formula, symmetry, method, remark, result
C15H14N4O6, P-1, HSE, -, calculated band gap E_g 2.2 eV
ordered Zr0.5Ti2.5N2, C2/m, r²SCAN, "metallic, and in good metals electrons carry most of the heat", bulk/shear modulus ratio 1.76; speed of longitudinal sound waves 8.32 km/s; shear sound velocity 4.74 km/s; average acoustic velocity 5.26 km/s; Debye temperature 687 K; lower limit of lattice thermal conductivity 1.9 W m⁻¹ K⁻¹